reaction Ru(CH3CH)Cp(CO)2* → RuCp(CO)2* + CH3CH* on Ru(10-11)
functional: r2SCAN+rVV10//rev-vdW-DF2
remark: the same calculation in rev-vdW-DF2 missed its lab check; an adsorbate's ring lies on the surface, and has nearly left its metal; a lower path, on which other bonds change too, may exist
ETS − EIS, with the adsorbed reactant as initial state: 0.23 eV

the reaction CH3OH* → CH2OH* + H* on Mo(110) precovered with 4.5 N(CH3)2 per nm², 1.12 nm² cell
functional: optB88-vdW//rev-vdW-DF2
remark: the same calculation in rev-vdW-DF2 missed its lab check on clean surfaces' barriers; the layer rearranges into a higher form than its reference, and a lower one may exist
ETS − EIS, with the adsorbed reactant as initial state: 0.73 eV
reverse activation energy relative to the separately adsorbed products: 1.08 eV
ETS − E(gas-phase reactant): 0.35 eV

F–H bond cleavage in adsorbed HF on Ir(100), leaving F* and H*
functional: RPBE//rev-vdW-DF2
ETS − EIS, with the adsorbed reactant as initial state: 0.67 eV
ETS − E(gas-phase reactant): 0.63 eV

hydrogen loss from adsorbed CH3OH (CH3OH* → CH2OH* + H*) on the Rh(211) slab carrying 1.7 preadsorbed C5H4Me groups per nm², 1.78 nm² cell
functional: RPBE//rev-vdW-DF2
remark: the layer has a lower arrangement that the search missed
ETS − EIS, with the adsorbed reactant as initial state: 0.72 eV
reverse activation energy relative to the separately adsorbed products: 0.83 eV